Relaxed structures from a DFT study of GaMe3 adsorbed on α-quartz SiO2(10-10) with 7.6 vicinal silanols per nm²

They can include metastable forms and reference structures, such as a clean host or a free molecule. Learned potentials proposed many of the starting structures, and made any amorphous part.

A slab (C3GaH29O70Si30), relaxed in r2SCAN+rVV10 with the first 50 atoms held:
133
Lattice="11.1211 0 0 0.9374 11.7659 0 0 0 30" pbc="T T F"
O 2.27 1.44 5
O 9.13 3.794 5
O 4.869 6.147 5
O 11.729 8.5 5
O 7.468 10.853 5
H 1.326 1.627 5.058
H 8.186 3.98 5.058
H 3.925 6.333 5.058
H 10.785 8.686 5.058
H 6.524 11.04 5.058
H 9.507 0.821 5.15
H 5.245 3.174 5.15
H 0.985 5.527 5.15
H 7.845 7.88 5.15
H 3.584 10.234 5.15
O 10.154 1.363 5.607
O 5.894 3.716 5.607
O 1.633 6.069 5.607
O 8.493 8.422 5.607
O 4.232 10.776 5.607
Si 2.844 0.477 6.166
Si 9.704 2.83 6.166
Si 5.443 5.183 6.166
Si 1.182 7.536 6.166
Si 8.042 9.889 6.166
O 4.239 1.069 6.729
O 11.099 3.422 6.729
O 6.838 5.776 6.729
O 2.577 8.129 6.729
O 9.437 10.482 6.729
O 1.736 0.404 7.335
O 8.596 2.757 7.335
O 4.335 5.111 7.335
O 11.195 7.464 7.335
O 6.935 9.817 7.335
O 6.589 1.14 7.897
O 2.328 3.493 7.897
O 9.188 5.846 7.897
O 4.928 8.199 7.897
O 11.788 10.553 7.897
Si 5.005 1.33 8.123
Si 0.744 3.684 8.123
Si 7.604 6.037 8.123
Si 3.343 8.39 8.123
Si 10.203 10.743 8.123
Si 8.002 1.723 8.425
Si 3.741 4.076 8.425
Si 10.601 6.429 8.425
Si 6.34 8.782 8.425
Si 2.079 11.135 8.425
O 9.005 0.482 8.654
O 4.743 2.835 8.652
O 0.483 5.189 8.652
O 7.344 7.542 8.654
O 3.084 9.896 8.65
O 4.463 0.286 9.232
O 11.315 2.632 9.211
O 7.034 4.984 9.208
O 2.798 7.346 9.23
O 9.63 9.688 9.201
O 0.954 0.157 9.819
O 7.796 2.503 9.818
O 3.541 4.864 9.818
O 10.396 7.212 9.817
O 6.138 9.565 9.82
Si 0.643 1.636 10.394
Si 7.459 3.977 10.392
Si 3.225 6.335 10.414
Si 10.071 8.689 10.384
Si 5.833 11.039 10.409
O 1.985 2.207 11.099
O 8.788 4.559 11.101
O 4.572 6.9 11.121
O 11.408 9.279 11.074
O 7.176 11.592 11.124
O 10.531 1.544 11.424
O 6.221 3.846 11.417
O 8.847 8.587 11.425
O 4.595 10.928 11.444
O 1.997 6.227 11.453
O 11.159 4.617 12.268
O 6.912 7.029 12.327
O 2.628 9.306 12.274
O 9.535 11.738 12.305
O 4.296 2.296 12.393
Si 7.012 0.192 12.492
Si 2.71 2.553 12.501
Si 9.584 4.881 12.466
Si 5.327 7.251 12.503
Si 1.052 9.6 12.455
Si 4.054 9.986 12.639
Si 10.047 0.613 12.655
Si 5.752 2.953 12.686
Si 1.46 5.306 12.678
Si 8.369 7.658 12.665
O 0.897 11.155 12.846
O 6.779 1.727 12.913
O 2.491 4.086 12.919
O 9.392 6.431 12.867
O 5.092 8.791 12.929
O 2.141 1.562 13.679
O 9.048 3.915 13.674
O 4.784 6.267 13.688
O 11.604 8.662 13.665
O 7.416 10.968 13.678
H 2.675 0.052 13.891
O 10.149 1.462 14.024
H 1.229 1.659 13.999
H 9.735 2.35 14.023
O 5.882 3.835 14.03
H 8.131 4.005 13.975
H 5.449 4.714 14.027
O 1.403 6.142 14.046
H 1.039 7.047 14.01
O 8.479 8.521 14.025
H 10.685 8.765 13.957
H 8.066 9.41 14.006
O 3.965 10.892 13.988
H 4.199 6.646 14.361
H 6.92 11.316 14.431
H 3.09 8.181 15.136
H 4.76 7.98 15.771
C 3.782 8.434 15.948
H 1.553 11.272 15.873
H 4.969 0.322 15.955
Ga 3.963 10.401 16.113
H 6.562 10.433 16.202
H 1.655 0.786 16.521
C 5.768 11.132 16.477
C 2.38 11.481 16.557
H 3.367 7.997 16.859
H 5.908 11.356 17.538
H 2.027 11.255 17.566

A slab (C3GaH29O70Si30), relaxed in r2SCAN+rVV10 with the first 50 atoms held:
133
Lattice="11.1211 0 0 0.9374 11.7659 0 0 0 30" pbc="T T F"
O 2.27 1.44 5
O 9.13 3.794 5
O 4.869 6.147 5
O 11.729 8.5 5
O 7.468 10.853 5
H 1.326 1.627 5.058
H 8.186 3.98 5.058
H 3.925 6.333 5.058
H 10.785 8.686 5.058
H 6.524 11.04 5.058
H 9.507 0.821 5.15
H 5.245 3.174 5.15
H 0.985 5.527 5.15
H 7.845 7.88 5.15
H 3.584 10.234 5.15
O 10.154 1.363 5.607
O 5.894 3.716 5.607
O 1.633 6.069 5.607
O 8.493 8.422 5.607
O 4.232 10.776 5.607
Si 2.844 0.477 6.166
Si 9.704 2.83 6.166
Si 5.443 5.183 6.166
Si 1.182 7.536 6.166
Si 8.042 9.889 6.166
O 4.239 1.069 6.729
O 11.099 3.422 6.729
O 6.838 5.776 6.729
O 2.577 8.129 6.729
O 9.437 10.482 6.729
O 1.736 0.404 7.335
O 8.596 2.757 7.335
O 4.335 5.111 7.335
O 11.195 7.464 7.335
O 6.935 9.817 7.335
O 6.589 1.14 7.897
O 2.328 3.493 7.897
O 9.188 5.846 7.897
O 4.928 8.199 7.897
O 11.788 10.553 7.897
Si 5.005 1.33 8.123
Si 0.744 3.684 8.123
Si 7.604 6.037 8.123
Si 3.343 8.39 8.123
Si 10.203 10.743 8.123
Si 8.002 1.723 8.425
Si 3.741 4.076 8.425
Si 10.601 6.429 8.425
Si 6.34 8.782 8.425
Si 2.079 11.135 8.425
O 9.005 0.482 8.654
O 4.743 2.835 8.652
O 0.483 5.189 8.652
O 7.344 7.542 8.654
O 3.084 9.896 8.65
O 4.463 0.286 9.232
O 11.315 2.632 9.211
O 7.033 4.984 9.208
O 2.797 7.346 9.23
O 9.631 9.688 9.201
O 0.954 0.157 9.819
O 7.796 2.503 9.818
O 3.541 4.864 9.818
O 10.396 7.212 9.817
O 6.138 9.565 9.82
Si 0.643 1.636 10.394
Si 7.459 3.977 10.392
Si 3.226 6.335 10.414
Si 10.071 8.689 10.384
Si 5.833 11.039 10.409
O 1.985 2.207 11.099
O 8.788 4.559 11.101
O 4.573 6.9 11.119
O 11.409 9.279 11.073
O 7.176 11.592 11.123
O 10.531 1.544 11.424
O 6.221 3.846 11.417
O 8.848 8.587 11.425
O 4.595 10.929 11.444
O 1.998 6.227 11.454
O 11.159 4.617 12.265
O 6.913 7.029 12.326
O 2.629 9.306 12.273
O 9.536 11.737 12.306
O 4.296 2.296 12.392
Si 7.012 0.192 12.491
Si 2.71 2.553 12.501
Si 9.585 4.881 12.466
Si 5.328 7.251 12.501
Si 1.053 9.599 12.454
Si 4.055 9.985 12.639
Si 10.047 0.613 12.655
Si 5.752 2.953 12.686
Si 1.46 5.306 12.678
Si 8.37 7.658 12.664
O 0.898 11.155 12.845
O 6.779 1.727 12.912
O 2.491 4.086 12.919
O 9.393 6.43 12.866
O 5.094 8.791 12.928
O 2.141 1.561 13.679
O 9.049 3.915 13.673
O 4.784 6.267 13.686
O 11.605 8.662 13.665
O 7.416 10.968 13.677
H 2.675 0.052 13.89
O 10.15 1.462 14.024
H 1.229 1.657 13.998
H 9.736 2.349 14.023
O 5.882 3.835 14.03
H 8.133 4.005 13.974
H 5.449 4.714 14.026
O 1.4 6.141 14.046
H 1.038 7.046 14.01
O 8.48 8.52 14.025
H 10.686 8.765 13.956
H 8.067 9.409 14.006
O 3.965 10.892 13.987
H 4.206 6.649 14.363
H 6.92 11.316 14.43
H 3.097 8.178 15.131
H 4.766 7.981 15.768
C 3.787 8.432 15.944
H 1.55 11.261 15.87
H 4.965 0.323 15.955
Ga 3.962 10.399 16.111
H 6.561 10.435 16.202
H 1.645 0.779 16.519
C 5.765 11.134 16.477
C 2.375 11.473 16.554
H 3.372 7.993 16.854
H 5.904 11.358 17.538
H 2.022 11.245 17.563

A slab (C3GaH29O70Si30), relaxed in r2SCAN+rVV10 with the first 50 atoms held:
133
Lattice="11.1211 0 0 0.9374 11.7659 0 0 0 30" pbc="T T F"
O 2.27 1.44 5
O 9.13 3.794 5
O 4.869 6.147 5
O 11.729 8.5 5
O 7.468 10.853 5
H 1.326 1.627 5.058
H 8.186 3.98 5.058
H 3.925 6.333 5.058
H 10.785 8.686 5.058
H 6.524 11.04 5.058
H 9.507 0.821 5.15
H 5.245 3.174 5.15
H 0.985 5.527 5.15
H 7.845 7.88 5.15
H 3.584 10.234 5.15
O 10.154 1.363 5.607
O 5.894 3.716 5.607
O 1.633 6.069 5.607
O 8.493 8.422 5.607
O 4.232 10.776 5.607
Si 2.844 0.477 6.166
Si 9.704 2.83 6.166
Si 5.443 5.183 6.166
Si 1.182 7.536 6.166
Si 8.042 9.889 6.166
O 4.239 1.069 6.729
O 11.099 3.422 6.729
O 6.838 5.776 6.729
O 2.577 8.129 6.729
O 9.437 10.482 6.729
O 1.736 0.404 7.335
O 8.596 2.757 7.335
O 4.335 5.111 7.335
O 11.195 7.464 7.335
O 6.935 9.817 7.335
O 6.589 1.14 7.897
O 2.328 3.493 7.897
O 9.188 5.846 7.897
O 4.928 8.199 7.897
O 11.788 10.553 7.897
Si 5.005 1.33 8.123
Si 0.744 3.684 8.123
Si 7.604 6.037 8.123
Si 3.343 8.39 8.123
Si 10.203 10.743 8.123
Si 8.002 1.723 8.425
Si 3.741 4.076 8.425
Si 10.601 6.429 8.425
Si 6.34 8.782 8.425
Si 2.079 11.135 8.425
O 9.005 0.482 8.654
O 4.743 2.835 8.652
O 0.483 5.189 8.652
O 7.344 7.542 8.654
O 3.084 9.896 8.65
O 4.463 0.286 9.232
O 11.316 2.632 9.211
O 7.034 4.984 9.208
O 2.798 7.346 9.23
O 9.631 9.688 9.201
O 0.954 0.157 9.819
O 7.796 2.504 9.818
O 3.541 4.864 9.818
O 10.397 7.212 9.817
O 6.138 9.565 9.82
Si 0.643 1.636 10.394
Si 7.459 3.977 10.392
Si 3.225 6.335 10.415
Si 10.072 8.689 10.384
Si 5.833 11.039 10.409
O 1.985 2.207 11.1
O 8.786 4.559 11.103
O 4.571 6.899 11.123
O 11.409 9.279 11.074
O 7.177 11.593 11.123
O 10.53 1.544 11.423
O 6.219 3.845 11.416
O 8.848 8.587 11.425
O 4.595 10.929 11.444
O 1.996 6.227 11.452
O 11.158 4.618 12.269
O 6.913 7.03 12.327
O 2.629 9.307 12.276
O 9.535 11.738 12.306
O 4.296 2.296 12.395
Si 7.012 0.192 12.491
Si 2.709 2.554 12.502
Si 9.583 4.882 12.468
Si 5.327 7.252 12.503
Si 1.053 9.6 12.455
Si 4.055 9.987 12.64
Si 10.047 0.613 12.655
Si 5.752 2.953 12.686
Si 1.459 5.307 12.679
Si 8.369 7.659 12.665
O 0.898 11.156 12.845
O 6.779 1.727 12.912
O 2.49 4.087 12.919
O 9.392 6.431 12.868
O 5.093 8.792 12.93
O 2.14 1.563 13.68
O 9.047 3.915 13.676
O 4.784 6.269 13.689
O 11.604 8.663 13.666
O 7.415 10.968 13.676
H 2.675 0.054 13.89
O 10.15 1.463 14.024
H 1.227 1.659 13.999
H 9.735 2.35 14.023
O 5.884 3.836 14.029
H 8.13 4.004 13.975
H 5.45 4.715 14.026
O 1.402 6.144 14.045
H 1.039 7.049 14.009
O 8.479 8.522 14.025
H 10.685 8.766 13.957
H 8.066 9.411 14.005
O 3.966 10.895 13.988
H 4.208 6.651 14.368
H 6.926 11.318 14.432
H 3.108 8.187 15.159
H 4.79 7.999 15.764
H 4.976 0.346 15.934
H 1.562 11.265 15.89
C 3.812 8.446 15.957
Ga 3.981 10.415 16.114
H 6.582 10.466 16.208
H 1.66 0.793 16.518
C 5.781 11.163 16.471
C 2.394 11.486 16.564
H 3.418 8.009 16.877
H 5.916 11.405 17.528
H 2.053 11.266 17.579

A slab (C3GaH29O70Si30), relaxed in r2SCAN+rVV10 with the first 50 atoms held:
133
Lattice="11.1211 0 0 0.9374 11.7659 0 0 0 30" pbc="T T F"
O 2.27 1.44 5
O 9.13 3.794 5
O 4.869 6.147 5
O 11.729 8.5 5
O 7.468 10.853 5
H 1.326 1.627 5.058
H 8.186 3.98 5.058
H 3.925 6.333 5.058
H 10.785 8.686 5.058
H 6.524 11.04 5.058
H 9.507 0.821 5.15
H 5.245 3.174 5.15
H 0.985 5.527 5.15
H 7.845 7.88 5.15
H 3.584 10.234 5.15
O 10.154 1.363 5.607
O 5.894 3.716 5.607
O 1.633 6.069 5.607
O 8.493 8.422 5.607
O 4.232 10.776 5.607
Si 2.844 0.477 6.166
Si 9.704 2.83 6.166
Si 5.443 5.183 6.166
Si 1.182 7.536 6.166
Si 8.042 9.889 6.166
O 4.239 1.069 6.729
O 11.099 3.422 6.729
O 6.838 5.776 6.729
O 2.577 8.129 6.729
O 9.437 10.482 6.729
O 1.736 0.404 7.335
O 8.596 2.757 7.335
O 4.335 5.111 7.335
O 11.195 7.464 7.335
O 6.935 9.817 7.335
O 6.589 1.14 7.897
O 2.328 3.493 7.897
O 9.188 5.846 7.897
O 4.928 8.199 7.897
O 11.788 10.553 7.897
Si 5.005 1.33 8.123
Si 0.744 3.684 8.123
Si 7.604 6.037 8.123
Si 3.343 8.39 8.123
Si 10.203 10.743 8.123
Si 8.002 1.723 8.425
Si 3.741 4.076 8.425
Si 10.601 6.429 8.425
Si 6.34 8.782 8.425
Si 2.079 11.135 8.425
O 4.745 2.836 8.65
O 9.005 0.482 8.654
O 0.484 5.189 8.653
O 7.343 7.542 8.652
O 3.082 9.895 8.652
O 4.459 0.286 9.23
O 11.291 2.63 9.201
O 7.061 4.992 9.231
O 2.793 7.337 9.211
O 9.633 9.69 9.209
O 0.937 0.153 9.817
O 7.8 2.506 9.82
O 3.553 4.863 9.819
O 10.395 7.209 9.818
O 6.141 9.57 9.818
Si 0.61 1.63 10.383
Si 7.493 3.98 10.409
Si 3.242 6.343 10.394
Si 10.059 8.682 10.392
Si 5.824 11.042 10.414
O 1.946 2.22 11.075
O 8.836 4.535 11.123
O 4.585 6.915 11.098
O 11.388 9.265 11.101
O 7.17 11.607 11.121
O 10.506 1.526 11.423
O 6.255 3.869 11.443
O 2.01 6.251 11.425
O 8.821 8.553 11.418
O 4.595 10.933 11.452
O 4.289 2.247 12.274
O 11.196 4.679 12.303
O 2.637 9.325 12.27
O 9.51 11.736 12.332
O 6.895 7.003 12.392
Si 6.987 0.192 12.504
Si 2.712 2.54 12.456
Si 9.61 4.899 12.491
Si 5.309 7.261 12.5
Si 1.062 9.588 12.467
Si 5.715 2.927 12.639
Si 10.03 0.599 12.665
Si 1.524 5.32 12.655
Si 8.351 7.659 12.687
Si 4.059 10.013 12.678
O 2.558 4.096 12.847
O 6.752 1.733 12.931
O 9.378 6.433 12.913
O 5.091 8.794 12.918
O 11.991 11.137 12.866
O 2.144 1.602 13.666
O 9.078 3.908 13.675
O 4.739 6.27 13.678
O 11.646 8.623 13.675
O 7.382 10.974 13.689
H 5.273 4.761 13.889
O 10.144 1.463 14.024
H 1.224 1.704 13.957
H 9.731 2.352 14.005
O 5.625 3.835 13.987
O 1.624 6.169 14.024
H 3.828 6.367 13.999
H 1.21 7.056 14.023
O 8.48 8.541 14.031
H 10.729 8.713 13.975
H 8.047 9.421 14.028
O 4.006 10.85 14.045
H 3.64 11.754 14.011
H 8.582 4.254 14.429
H 6.779 11.345 14.351
H 4.739 1.133 15.137
H 6.403 0.919 15.778
H 3.222 4.239 15.877
C 5.429 1.382 15.95
H 7.578 5.024 15.952
Ga 5.626 3.347 16.113
H 8.226 3.364 16.194
C 7.436 4.068 16.473
H 4.275 5.512 16.517
C 4.053 4.443 16.558
H 5.007 0.95 16.86
H 7.58 4.289 17.534
H 3.701 4.224 17.569

A slab (C3GaH29O70Si30), relaxed in r2SCAN+rVV10 with the first 50 atoms held:
133
Lattice="11.1211 0 0 0.9374 11.7659 0 0 0 30" pbc="T T F"
O 2.27 1.44 5
O 9.13 3.794 5
O 4.869 6.147 5
O 11.729 8.5 5
O 7.468 10.853 5
H 1.326 1.627 5.058
H 8.186 3.98 5.058
H 3.925 6.333 5.058
H 10.785 8.686 5.058
H 6.524 11.04 5.058
H 9.507 0.821 5.15
H 5.245 3.174 5.15
H 0.985 5.527 5.15
H 7.845 7.88 5.15
H 3.584 10.234 5.15
O 10.154 1.363 5.607
O 5.894 3.716 5.607
O 1.633 6.069 5.607
O 8.493 8.422 5.607
O 4.232 10.776 5.607
Si 2.844 0.477 6.166
Si 9.704 2.83 6.166
Si 5.443 5.183 6.166
Si 1.182 7.536 6.166
Si 8.042 9.889 6.166
O 4.239 1.069 6.729
O 11.099 3.422 6.729
O 6.838 5.776 6.729
O 2.577 8.129 6.729
O 9.437 10.482 6.729
O 1.736 0.404 7.335
O 8.596 2.757 7.335
O 4.335 5.111 7.335
O 11.195 7.464 7.335
O 6.935 9.817 7.335
O 6.589 1.14 7.897
O 2.328 3.493 7.897
O 9.188 5.846 7.897
O 4.928 8.199 7.897
O 11.788 10.553 7.897
Si 5.005 1.33 8.123
Si 0.744 3.684 8.123
Si 7.604 6.037 8.123
Si 3.343 8.39 8.123
Si 10.203 10.743 8.123
Si 8.002 1.723 8.425
Si 3.741 4.076 8.425
Si 10.601 6.429 8.425
Si 6.34 8.782 8.425
Si 2.079 11.135 8.425
O 9.008 0.484 8.652
O 4.743 2.836 8.65
O 0.481 5.188 8.652
O 7.343 7.542 8.653
O 3.083 9.896 8.65
O 4.468 0.29 9.241
O 0.217 2.64 9.231
O 7.046 4.989 9.218
O 2.792 7.341 9.214
O 9.612 9.689 9.194
O 0.955 0.155 9.819
O 7.802 2.507 9.817
O 3.531 4.86 9.817
O 10.385 7.213 9.814
O 6.13 9.565 9.818
Si 0.626 1.622 10.408
Si 7.453 3.973 10.4
Si 3.187 6.329 10.403
Si 10.02 8.682 10.383
Si 5.823 11.034 10.421
O 11.331 9.289 11.103
O 7.171 11.579 11.139
O 1.945 2.157 11.187
O 8.767 4.543 11.154
O 4.501 6.88 11.17
O 10.48 1.523 11.394
O 6.184 3.836 11.389
O 1.9 6.221 11.371
O 8.768 8.546 11.39
O 4.59 10.93 11.457
O 2.6 9.299 12.199
O 11.127 4.643 12.385
O 6.852 7.005 12.4
Si 1.039 9.605 12.445
O 9.52 11.718 12.352
Si 6.995 0.191 12.511
O 4.281 2.314 12.466
Si 2.697 2.586 12.546
Si 9.54 4.893 12.527
Si 5.264 7.241 12.547
Si 4.009 9.991 12.648
Si 10.033 0.608 12.652
Si 5.755 2.967 12.687
Si 1.448 5.343 12.654
Si 8.311 7.665 12.674
O 0.902 11.165 12.839
O 6.787 1.743 12.884
O 2.515 4.149 12.852
O 9.347 6.448 12.895
O 5.044 8.787 12.931
O 9.003 3.931 13.736
O 11.619 8.671 13.675
O 7.39 11.011 13.725
O 2.097 1.709 13.815
O 4.744 6.267 13.754
O 10.183 1.493 13.998
H 1.132 1.724 13.967
H 9.735 2.366 14.012
O 5.949 3.868 14.014
H 8.07 3.987 13.999
H 5.504 4.742 14.033
O 1.572 6.232 13.992
H 3.818 6.318 14.042
H 1.159 7.12 13.988
O 8.455 8.562 14.007
H 10.696 8.754 13.96
H 8.021 9.441 14.016
O 3.865 10.812 14.018
H 3.506 11.713 13.991
H 6.812 11.412 14.396
H 4.769 1.084 14.68
H 3.722 4.29 15.65
C 4.639 0.996 15.762
H 1.974 4.302 15.946
H 5.542 11.707 16.041
Ga 2.915 1.898 16.142
H 5.482 1.493 16.244
C 2.921 3.856 16.252
H 2.304 11.613 16.269
H 0.429 1.326 16.552
C 1.383 0.83 16.743
H 3.099 4.151 17.29
H 1.455 0.667 17.822

The free adsorbate (C3GaH9), relaxed in r2SCAN+rVV10:
13
C3GaH9
Ga 0.008 -0.011 0.008
C -0.208 -1.906 -0.443
H -1.145 -2.318 -0.067
H 0.621 -2.512 -0.074
H -0.22 -2.011 -1.532
C 1.788 0.806 0.074
H 2.595 0.074 0.055
H 1.899 1.428 0.965
H 1.915 1.47 -0.786
C -1.573 1.088 0.378
H -1.39 2.152 0.223
H -2.43 0.784 -0.226
H -1.86 0.955 1.426
